## Ta3NbCr8 intermetallic (P3m1, #156)
optB88-vdW results
N(E) within ~0.4 eV of E_F: 1.019 states/eV per atom

## Al2Cu intermetallic (P-3m1, #164)
DFT-r2SCAN results
N(E) within ~0.4 eV of E_F: 0.238 states/eV per atom

## HfPtSi2 (hafnium platinum silicide) (Pmn21, #31), substitutional As impurity at the Si site (As(Si)) (next to 3 Hf, 4 Pt and 3 Si), 1 out of 16
DFT-PBEsol results
N(E) within ~0.4 eV of E_F: 0.355 states/eV per atom

## monoclinic NbTe2, substitutional In impurity at the Nb site (In(Nb)) (site 1 of 2), 1 out of 9
optB88-vdW results
N(E) within ~0.4 eV of E_F: 0.504 states/eV per atom

## TaNbN2 (tantalum niobium nitride) (P-6, #174)
DFT-r2SCAN results
N(E) within ~0.4 eV of E_F: 0.101 states/eV per atom

## HfTiSe4 (hafnium titanium selenide) (P-3m1, #164), neutral Hf vacancy (V(Hf)), periodic cell with 24 atoms
r2SCAN+D3(BJ) results
N(E) within ~0.4 eV of E_F: 0.442 states/eV per atom

## Li2CuO2 (lithium copper oxide) (C2/m, #12)
DFT-PBEsol results
remark: doubtful
N(E) within ~0.4 eV of E_F: 0.442 states/eV per atom

## MoSiC2 (P3m1, #156), substitutional vanadium impurity at the Mo site (site 2 of 2), 1 out of 8
DFT-PBE results
N(E) within ~0.4 eV of E_F: 0.382 states/eV per atom

## TiAs (titanium arsenide) (P63/mmc, #194)
DFT-r2SCAN results
N(E) within ~0.4 eV of E_F: 0.493 states/eV per atom

## LuSi2 (P6/mmm), neutral Lu vacancy, 36-atom cell
DFT-PBE results
N(E) within ~0.4 eV of E_F: 0.467 states/eV per atom

## Co6PdPtSi8 (cobalt palladium platinum silicide) (R3, #146)
DFT-PBEsol results
N(E) within ~0.4 eV of E_F: 0.351 states/eV per atom
mixing enthalpy with respect to R3 Co3PtSi4 and R3 Co3PdSi4: -0.332 meV per atom

## MgY intermetallic (P-6m2, #187), neutral Y vacancy (V(Y)) (next to 3 Mg and 9 Y), periodic cell with 24 atoms
DFT-r2SCAN results
N(E) within ~0.4 eV of E_F: 0.946 states/eV per atom

## Ru3Pt intermetallic (Imm2, #44)
rev-vdW-DF2 results
N(E) within ~0.4 eV of E_F: 1.117 states/eV per atom

## NbSiC2 (R3m)
AM05 results
N(E) within ~0.4 eV of E_F: 0.408 states/eV per atom

## TiSTe, neutral Ti vacancy (V(Ti)) in a sheet, in-plane strain ε_xx = ε_yy = +3%, 36 atoms per cell
r2SCAN+D3(BJ)-ATM results
remark: doubtful
N(E) within ~0.4 eV of E_F: 0.231 states/eV per atom

## Hg3Li (P63/mmc), neutral Li-on-Hg antisite, 24-atom cell
DFT-PBE results
N(E) within ~0.4 eV of E_F: 0.309 states/eV per atom

## Hf3TiN4 (hafnium titanium nitride) (Pm-3m, #221), neutral Ti-on-Hf antisite (Ti(Hf)), periodic cell with 32 atoms
DFT-r2SCAN results
N(E) within ~0.4 eV of E_F: 0.361 states/eV per atom

## Ge2S3Se (R-3m, #166)
DFT-PBE results
remark: doubtful
N(E) within ~0.4 eV of E_F: 0.191 states/eV per atom

## Co2Ni2GeSi3 (Pm, #6)
DFT (LDA) results
N(E) within ~0.4 eV of E_F: 0.345 states/eV per atom

## W2NbC3 (tungsten niobium carbide) (Cm, #8)
DFT-PBE results
N(E) within ~0.4 eV of E_F: 0.379 states/eV per atom

## Ti2FeCo (P4/mmm)
DFT-r2SCAN results
remark: doubtful
N(E) within ~0.4 eV of E_F: 0.515 states/eV per atom
spin polarization near the Fermi level: 42.08 %
highest spin magnetic moment among all atomic sites: 1.424 Bohr magnetons

## Ga2NP (P3m1, #156), substitutional S impurity at the P site (S(P)), 1 out of 9
revTPSS results
N(E) within ~0.4 eV of E_F: 0.059 states/eV per atom

## HfZrN2 (hafnium zirconium nitride) (P-6m2, #187)
TPSS results
N(E) within ~0.4 eV of E_F: 0.272 states/eV per atom

## HfTiTa2Nb2C6 (P3m1)
DFT-PBEsol results
N(E) within ~0.4 eV of E_F: 0.308 states/eV per atom